Simulation summary

r2SCAN+rVV10 run on α-In2Se3-type monolayer GaInSe3 (Se-Ga-Se-In-Se, bottom to top), fixed-cell uniform reversal beginning at 4-fold metal down, 6-fold up, s measured as path length over all atoms, polar form with bottom 4-fold metal (remark: not checked against measurements) finished: E(s) − E(0) at s = 4.48 Å = 460.9 meV per 5-atom cell